Task: estimate the DFT (r2SCAN) result for Co2NiCu3Sn6 in R-3 (at 12 GPa).
Answer: wavenumber of the lowest-lying optical phonon at the Brillouin zone centre (negative if imaginary) 82.47 cm⁻¹

Task: estimate the PBE0-1/3 result for SrPb2S3 in P-3m1.
Answer: theoretical electronic band gap 2.67 eV

Q: What does r2SCAN+D3(BJ) give for monoclinic V<sub>3</sub>S<sub>2</sub>Se<sub>3</sub>Te in No. 8?
A: The average distance from the V site to its 6 nearest neighbors is 2.480 Å.

Q: What does rigid-ion Morse (force field) give for orthorhombic ordered Mg<sub>0.75</sub>Zn<sub>0.25</sub>O in No. 65 (+3.6% (001) biaxial strain)?
A: The average volume per atom is 9.9 Å³/atom.